{"compound": "Ru(0001) bearing 4.0 terrace Cl per nm²", "system": "etch step *RuO2Cl + *Cl → RuO2Cl2(g) (the Ru is an adatom, and takes Cl from the terrace), A = 1.01 nm² per surface cell", "method": "r2SCAN+rVV10", "ΔE_ZPE for the activation barrier [eV]": -0.02, "zero-point correction to the reaction energy to the separated products [eV]": -0.02}
{"compound": "otherwise hydrogen-terminated Si(001) 2x1 surface with non-rebonded SB-type steps", "system": "reaction SiH3Cl(g) → SiH3* + Cl* (dissociative adsorption) at two neighbouring atoms of a step's edge (bare Si and bare Si), lateral cell area of 4.73 nm²", "method": "r2SCAN+rVV10", "change in activation energy on including ZPE, with the adsorbed state as the initial state [eV]": -0.02, "ΔZPE of the transition state relative to the separated reactants [eV]": 0.01, "zero-point correction to E_ads before reaction [eV]": 0.03, "ΔE_ZPE of the product state, referenced to the separated reactants [eV]": 0.03}